DFT results

PBEsol predicts that Ba3Hf2O9Zr (P-3m1, #164) has a CBM effective mass of 0.46 mₑ. SCAN gives Cd5S3SeTe (Imm2, #44) a CBM effective mass of 0.11 mₑ. r2SCAN predicts that La2O9Sc3Y (P3m1, #156) has a CBM effective mass of 1.84 mₑ. PBEsol gives BaGe3O9Sn (P-6c2, #188) ((10-10) biaxial strain, ε = +3.6%) a CBM effective mass of 0.37 mₑ. PBEsol predicts that Sc2AlN3 (C2/m) (remark: doubtful: the gap is so narrow that the bands may be inverted) has a CBM effective mass of 0.27 mₑ. revTPSS gives BaSrZr2O6 (Pmm2) a CBM effective mass of 0.57 mₑ. PBEsol predicts that K2NiF4-type O4Sr2Zr (remark: doubtful) has a CBM effective mass of 0.52 mₑ. GLLB-SC gives NbO6SbTi (P-1, #2) (remark: doubtful) a CBM effective mass of 2.64 mₑ. RPBE predicts that Br4CdHg (C2/m, #12) has a CBM effective mass of 0.32 mₑ. PBEsol predicts that BaF4Sr (P4/mmm, #123) has a CBM effective mass of 0.53 mₑ. PBEsol gives AlN a CBM effective mass of 0.30 mₑ. PBE predicts that ilmenite NiTiO3 (R-3) (+1.2% uniaxial strain along [1-100]) (remark: doubtful) has a CBM effective mass of 2.50 mₑ. PBE predicts that Br6Cs2GeSn (P4/m, #83) ((100) biaxial strain, ε = +1.6%) has a CBM effective mass of 0.10 mₑ. PBEsol predicts that InGaAlAs3 (Fdd2) has a CBM effective mass of 0.04 mₑ. PBEsol gives O6SbY3 (R3, #146) (remark: doubtful) a CBM effective mass of 1.70 mₑ. PBEsol predicts that HfO6SnSr2 (C2/m, #12) (at a pressure of 12 GPa) (remark: doubtful) has a CBM effective mass of 0.52 mₑ.